Compound	Space group	System	Theory	Isomer shift against CaSnO3 or SnO2 (Sn) [mm/s]	Quadrupole splitting (Sn) [mm/s]	Field gradient Vzz (Sn) [×10²¹ V/m²]	Field gradient's asymmetry (Sn)
CoCuSnTi	#216	119Sn Mössbauer spectrum	r2SCAN meta-GGA	1.18	-0.05	0.57	0.00
Mg8Sn2Si	C2/m	119Sn Mössbauer spectrum	r2SCAN meta-GGA	1.99	-1.14	13.4	0.40
Ta4SnB3	P63/mmc	119Sn Mössbauer spectrum	r2SCAN meta-GGA	1.84	1.96	-23.6	0.00
F6SnTlV	#1	119Sn Mössbauer spectrum	r2SCAN meta-GGA	3.78	1.32	-15.6	0.38